First-principles data

Tl2CuCdScTe4 in P3m1, temperature: 600, bands: hse06, carriers: holes, doping: 19 by strained cells' levels (r2SCAN, without spin-orbit coupling) -> holes' deformation potential 2.7 eV